When Sb2SSe2 [No. 166] is calculated with DFT (LDA), the wavenumber of the lowest-lying optical phonon at the Brillouin zone centre (negative if imaginary) is 57.27 1/cm. We ran DFT (LDA) on the (110) surface of Cu2SiO3 [Cmc21] (4.7 Å film) and found that its IP is 6.18 eV.